Calculated properties

formula, space group, case, theory, substitution energy E_sub [eV]
Ag₂CuPTe₄, I4̄, "point defect Cd_Ag (site 2 of 2), 1 in 8", PBEsol, -0.32